{"compound": "BiScS2 (bismuth scandium sulfide)", "space_group": "P1, #1", "system": "absolute temperature 300 K", "method": "r²SCAN+rVV10", "lattice thermal conductivity (κl) along [100] [W/(m·K)]": 2.4, "lattice contribution to the b-axis thermal conductivity [W/(m·K)]": 2.1, "lattice thermal conductivity along the c axis [W/(m·K)]": 0.73}
{"compound": "Y3Al5S12 (yttrium aluminum sulfide)", "space_group": "Ia-3d, #230", "system": "absolute temperature 600 K", "method": "r2SCAN meta-GGA", "lattice component of thermal conductivity (κl) [W/(m·K)]": 1.9, "monoisotopic lattice thermal conductivity [W/(m·K)]": 2.0, "κL at 100 nm grain size [W/(m·K)]": 1.5, "lattice thermal diffusivity [mm²/s]": 0.95, "heat capacity at constant volume (Cv) [MJ/(m³ K)]": 1.95, "anharmonic phonon line width in % of frequency (heat-capacity-weighted average)": 3.5}